DFT results

[r2SCAN on HSE06 geometries] wurtzite AlN (P6₃mc, No. 186), zinc-silicon pair (Zn_Al–Si_Al), charge +1, spin 1/2, about C1 symmetry, nucleus: N with 3 Al at 1.84 to 1.89 Å and 1 Zn at 1.95 Å, 3.28 Å from the atom with the most spin: quadrupolar coupling constant CQ for nitrogen-14 = 0.99 MHz, integrated spin magnetization in the atom's Voronoi volume = 0.065 electrons
[ωB97M(2) with measured sublimation enthalpies and rev-vdW-DF2's formation energy of the solid] reaction 5 Mo(C₆H₆)₂(g) + Si₃H₈(g) → Mo₅Si₃(s) + 10 C₆H₆(g) + 4 H₂(g) (remark: the same calculation in ωB97M-V missed its lab check): change in enthalpy on reaction, ΔH, at 298 K = -10.36 eV
[r2SCAN+rVV10] short-circuited TiN(111)/Pca2_1-ZrO₂(001)/TiN(111) heterostructure with each electrode terminated by its Ti plane, 8 cation planes thick, rock-salt TiN strained to fit the film, abrupt single-domain model, polarization counted from cubic fluorite, with 1/2 O removed and 1/2 F added for each outermost cation at its top interface, polarized away from the top interface, at the interface that the polarization points toward (remark: not checked against measurements; the film reconstructed here): 2D density of O(film)···Ti(electrode) close contacts = 22.5 per nm², min. contact length (film O to electrode Ti) = 2.01 Å, average O(film)–Ti(electrode) contact distance = 2.15 Å, 2D density of Zr(film)···Ti(electrode) close contacts = 23.8 per nm², min. contact length (film Zr to electrode Ti) = 2.74 Å, average Zr(film)–Ti(electrode) contact distance = 3.24 Å
[r2SCAN+rVV10] phosphosilicate glass with one P to eight Si (modelled as Si32P4O74), reaction P-O + HBr → P-Br + H-O of one molecule with one P-O bond, at one 1.56 Å bond picked as typical, with the attacked P bonded to 4 O, and the leaving O to 1 P and 1 Si at an angle of 127° to the bond (remark: this method missed its lab check on reaction energies; the glass is a bond-switching model): energy of reaction from the separated gas molecule and glass, negative when energetically favored = 0.66 eV
[rev-vdW-DF2//r2SCAN+rVV10] (001)-oriented SnF₄ surface, reaction Sn(CH3CN)* + 4 F* → Sn vacancy + SnF4(CH3CN)(g) at a top Sn atom (originally bonded to 6 F), 1.65 nm² cell (remark: not checked against measurements): energy required for desorption of the etch product = 3.70 eV
[PBEsol ΔSCF on r2SCAN geometries] sphalerite (ZnS), vacancy-vacancy pair (V_Zn–V_S), charge 0, atom: Zn with 3 S at 2.24 to 2.27 Å, 2.9 Å from the defect (remark: such values missed their lab check, which had only other elements): Zn 2p XPS chemical shift relative to the defect-free host = 0.70 eV
[r2SCAN+rVV10] adsorbed Co monomer on ML 1T-PtS₂: nearest-neighbour distance to S at the preferred adsorption site = 2.18 Å, height h at the preferred adsorption site, above the top atom of the clean surface = 1.02 Å, Bader charge at the most stable site = 0.62 e, abs(μ_spin) on the adatom (Hirshfeld, lowest site) = 1.46 μ_B
[r2SCAN ΔSCF on r2SCAN+rVV10 geometries] Ge(100)-(2×1) with one OH and one H coadsorbed on each dimer in a non-alternating arrangement along the row, surface O atom (bonded to H and Ge, and to Al of the adsorbate; level with the adsorbate-free surface's top heavy atom) beside the adsorbed product of the step O-H* + AlCl3 → O-AlCl2* + HCl, coverage 0.78 per nm² (remark: its lab check passed, but had no case like this; the product may have lower forms): EB(O 1s) (adsorbate-free surface E_vac = 0, calibrated to one experimental line) = 537.63 eV